First-principles data

Within HSE06, a Vac_{O}-Nb_{Zr} pair in m-ZrO2 (charge -1, spin 1, on the O site with 4 Zr at a mean 2.21 Å, about C1 symmetry, nucleus: Zr with 7 O at 2.05 to 2.29 Å, 3.43 Å from the atom with the most spin) (remark: hardly checked against measurements for such a metal; the isotropic part lacks core polarization) is found to have an anisotropic component (A∥ − A_iso)/2 of the ⁹¹Zr hyperfine tensor of 0.23 MHz.